compound; symmetry; method; net spin moment [μ_B/atom]
Ta₃Os₃BeSi₂; P6̄2m; r²SCAN; 0.00
Mg₄Ni₂SiO₈; I4/mmm; HSE06; 0.00
Fe4As3P; Pm; r²SCAN; 0.00
Na₂CrO₃; Fddd; r²SCAN; 0.00
Mg2CdSb2; P3m1; HSE06; 0.00
Tl₂SnAs₂O₆; P3̄m1; r2SCAN+rVV10; 0.00
In₃AlP₄; Pm; HSE06; 0.00
CsNaHfF₆; F4̄3m; HSE06; 0.00